complex formation in water (C3H3N2⁻ + [Bi(H2O)8]³⁺ ⇌ [Bi(C3H4N2)(OH)(H2O)5]²⁺ + 2 H2O), ligand, in any protonation state: imidazole by ωB97M-V/SMD//B3LYP-D4 with 12 explicit outer waters (remark: this method missed its lab check; the method's mean absolute error on like measurements is 1.8 log units) → base-10 logarithm of the binding constant K at 25 °C 16.9, standard molar Gibbs energy of reaction at 25 °C -96.3 kJ mol⁻¹
the aqueous equilibrium [In(H2O)6]³⁺ + I⁻ ⇌ [InI(H2O)5]²⁺ + H2O by r2SCAN-D4/SMD//B3LYP-D4 with no outer waters (remark: the same calculation in ωB97M-V/SMD missed its lab check; the method's mean absolute error on like measurements is 8.8 log units) → base-10 logarithm of the binding constant K at 25 °C 9.1
reaction [FeF(H2O)5]⁺ + F⁻ ⇌ [FeF2(H2O)4] + H2O in aqueous solution by LC-ωPBE-D3(BJ)/SMD//B3LYP-D4 with no outer waters (remark: the same calculation in ωB97M-V/SMD missed its lab check; the method's mean absolute error on like measurements is 8.8 log units) → base-10 logarithm of the binding constant K at 25 °C 12.0
binding of C2O4²⁻ to [Ba(H2O)9]²⁺ yielding [Ba(C2O4)(H2O)8] + H2O in aqueous solution, ligand, in any protonation state: oxalate by ωB97M-V/SMD//B3LYP-D4 with 12 explicit outer waters (remark: this method missed its lab check; the method's mean absolute error on like measurements is 1.8 log units) → base-10 logarithm of the binding constant K at 25 °C 1.7, standard molar Gibbs energy of reaction at 25 °C -9.8 kJ mol⁻¹